First-principles data

compound; space group; functional; G [GPa]; elastic modulus (E) [GPa]
Sc2SbS; Pnma, No. 62; r²SCAN+rVV10; 54; 133
SrMgGe; Pnma, No. 62; r²SCAN; 35; 82
Hg2Ge2AsP3; C2; r²SCAN; 38; 96
Li2EuSiTe4; I-42m, No. 121; r²SCAN; 15; 39